When Ga8Se7Te in #156 is calculated with HSE06+D3(BJ), the computed minimum direct band gap is 1.475 eV.
When Ga2MgSc in #123 is calculated with PBEsol, the DOS near EF (about ±0.2 eV) is 0.301 states/eV per atom, the Hill-averaged shear modulus GH is 57.24 GPa, the Hill Young's modulus EH is 136.5 GPa, the stiffness matrix element C11 is 138.0 GPa, the stiffness matrix element C12 is 24.31 GPa and the stiffness matrix element C13 is 49.85 GPa.